r²SCAN+rVV10 gives orthorhombic Tm3S4 (space group Cmmm) a difference in %R between polarizations (λ = 1064 nm) of 20 points. PBEsol gives orthorhombic Mg3Zr4N7 (space group Cmmm) (wavelength: 1064, thickness: 10) a difference in %R between polarizations (λ = 1064 nm) of 56 points.